[PBEsol on rescaled r2SCAN geometries] SiO2 [P3121], cleavage on the (10-10) plane, α-quartz structure, cut between atomic planes 0.61 Å apart, with Si outermost on one side and O on the other (remark: not checked against measurements): σ_max of the rigid traction–separation curve (estimated at the r²SCAN peak position) = 53.3 GPa
[DD-PBE0 on HSE06 geometries] HfZrO4 [Pc, #7], substitutional La on the Hf site adjacent to substitutional Y on the Zr site, polar orthorhombic phase, Hf and Zr in alternate (001) planes, charge -1, spin 1/2, about C1 symmetry, nucleus: Y with 7 O at 2.16 to 2.37 Å, part of the defect, 6.97 Å from the atom with the most spin (remark: this charge is never the stable one; the defect's images may have set the spin's place; the isotropic part lacks core polarization): A_iso(⁸⁹Y) = 0.10 MHz, anisotropic ⁸⁹Y hyperfine parameter b (A∥ = a + 2b) = -0.02 MHz
[HISS] interstitial hydrogen in amorphous indium hafnium zinc oxide (In:Hf:Zn = 3:1:2) (remark: a learned potential made the glass; not checked against measurements; some of its traps are shallow in r2SCAN, and may ionise in a larger cell): inter-site SD of the energy change on going from the hydride to a hydroxyl beside two trapped electrons at net charge -1 = 0.43 eV
[RPBE//rev-vdW-DF2] the reaction CH3CH2OH* → CH3CH2O* + H* on Ru(0001) precovered with 9.8 O per nm², 1.02 nm² cell: forward barrier E_a,fwd, referenced to the adsorbed reactant = 1.25 eV, E_a,rev (from separately adsorbed products) = 0.68 eV, difference in gas-referenced transition-state energy between the covered and clean surfaces (covered − clean) = 0.20 eV
[LAK on r2SCAN geometries] amorphous indium gallium oxide with an atomic In:Ga ratio of 1:2, O atom (bonded to 2 In and 1 Ga; 2.13 Å from the defect) at an O vacancy with one H 4.3 Å away (charge +1; as H on metal; the missing O was bonded to 1 In and 2 Ga; the metals nearest to the vacant site are Ga at 1.9 Å, In at 2.0 Å, Ga at 2.3 Å, In at 2.9 Å and Ga at 3.5 Å) (remark: such values missed their lab check; a learned potential made the glass): C_Q(¹⁷O) = 3.67 MHz
[harmonic transition-state theory on RPBE//rev-vdW-DF2] Si2H6* + F* → SiH3SiH2* + HF* reaction on the tetragonal polymorph of MoSi2, (110) surface, Mo/Si-terminated (remark: an adsorbate has partly split): 200 °C forward rate constant per site at unit coverages, log10(k/s⁻¹) = 1.8, 300 °C forward rate constant per site at unit coverages, log10(k/s⁻¹) = 3.8, 400 °C forward rate constant per site at unit coverages, log10(k/s⁻¹) = 5.1, log10 of the reverse reaction rate per site in s⁻¹ at unit coverages and 300 °C = 8.9
[DFT-LDA] Mg-Si co-doped h-BN-like GaN (8.33% Mg, 8.33% Si of cation sites), constrained to be planar, ε_xx = ε_yy = -2% referred to the wurtzite phase's (0001) plane, one SQS realization, Ga40Mg4Si4N48 (remark: not checked against measurements): total energy difference with respect to the wurtzite-phase film = 648.0 meV per formula unit
[HSE06 ΔSCF on r2SCAN geometries] amorphous indium gallium oxide with an atomic In:Ga ratio of 2:1, O atom (of a hydroxyl; neighbours In at 2.09 Å (which has 7 O), In at 2.19 Å (6 O), In at 2.36 Å (6 O); H at 1.006 Å; 1.01 Å from the defect) at interstitial H (charge +1; as a hydroxyl; nearest metals In at 2.3 Å, In at 2.5 Å, In at 2.8 Å, In at 2.8 Å and In at 2.8 Å) (remark: a learned potential made the glass; without the cell's charged background, about 0.2 eV higher per unit of positive charge): O 1s core-level shift (CLS) from the mean O binding energy in the pristine film = 0.82 eV
[rev-vdW-DF2] Nb in place of one Al atom 4.7 Å below the Al(111) surface: z(Nb) − z(top atoms of clean surface) = -4.77 Å, off-site displacement of Nb = 0.07 Å, distance between Nb and the closest Al atom = 2.82 Å, atoms-in-molecules (AIM) charge of niobium = -0.27 e, maximum host-atom displacement Δr_max = 0.08 Å
[HSE06 on r2SCAN geometries] AlAs [F-43m, #216], struck As lattice atom, primary knock-on atom with 4 bonds to Al, given 17.2 eV of kinetic energy along [0.17 -1 0.01], 48° from head-on with a bonded neighbor, aimed 1.6 Å wide of the Al atom 4.4 Å ahead, one 144-atom simulation at 0 K (remark: not checked against measurements): maximum potential energy along the trajectory relative to the perfect crystal = 13.12 eV
[DD-RSH-CAM + a hydrogenic model with r2SCAN's band mass] InN, substitutional Ag on the In site (remark: an unsure finite-size correction; less sure for a partly filled d or f shell; this method missed its lab check): transition level ε(2+/+) measured from the VBM = 0.66 eV, transition level ε(2+/+) measured down from the CBM = 0.02 eV, transition level ε(+/0) measured from the VBM = 0.68 eV, donor ionization energy (+/0) = 0.00 eV
[DD-r2SCAN] anatase TiO2, substitutional vanadium on the Ti site, spin state with total moment 1 μB for defect charge +2 and 0 μB for defect charge +1 (remark: the same atoms are lower as another defect; the host itself traps this carrier about as well): transition level ε(2+/+) measured from the VBM = 0.89 eV, transition level ε(2+/+) measured down from the CBM = 3.08 eV
[HSE06 hybrid DFT] monoclinic HfO2 [P21/c, #14], substitutional N on the O site adjacent to substitutional Zr on the Hf site, charge +2, spin 1/2, on the O site with 3 Hf at a mean 2.08 Å, about C1 symmetry, nucleus: Hf with 6 O at 2.05 to 2.23 Å and 1 N at 2.24 Å, 2.24 Å from the atom with the most spin (remark: the isotropic part lacks core polarization): isotropic hyperfine coupling constant of ¹⁷⁷Hf = -14.9 MHz, dipolar ¹⁷⁷Hf hyperfine coupling constant T (A∥ = a_iso + 2T) = -0.79 MHz
[HSE06 hybrid DFT] ScAl7N8 [Cm, #8], substitutional Ba on the Al site, ordered compound, not a random alloy, Wyckoff site 2a, 4 × N at d_avg = 1.91 Å, Δμ_i = 0 for every element i (relative to the pure element) (remark: a lower state may be missing; not checked against measurements): E_form (E_F at midgap) = 5.56 eV, equilibrium charge state for a mid-gap Fermi level = -1 e, defect formation energy at the valence band maximum (q = +3) = 5.40 eV, defect formation energy at the valence band maximum (q = +2) = 5.41 eV, defect formation energy at the valence band maximum (q = +1) = 5.94 eV, defect formation energy at the valence band maximum (q = 0) = 6.80 eV
[HSE06-D3(BJ)//r2SCAN+rVV10] (110) surface of silicon with every outermost atom terminated by a single hydrogen atom, etch step (*Si)(*SiH)SiCl2 + HCl(g) → (*Si)SiCl3 + *SiH2 (HCl breaking the Si-Si chain bond; once the site has reacted with 1 HCl), in-plane cell area of 1.25 nm² (remark: not checked against measurements): adsorption energy E_ads before reaction (negative = exothermic) = -0.26 eV
[DFT (PBEsol)] bare p(2x2) Ge(100) slab with buckled Ge–Ge dimers, band of the rock of CH3 bonded to N (mixed with the antisymmetric N-C stretch of CH3 bonded to N; the 3rd highest in wavenumber of 3 such; 7 modes per cell) at the reacting site after the step Hf(NMe2)4 → Hf(NMe2)3* + NMe2*, simulation cell of 1.3 nm² (remark: not checked against measurements; another conformer than in r2SCAN+rVV10; the product may have lower forms; rough, from few k-points): infrared intensity per cell, sum of the two in-plane polarizations = 34 km/mol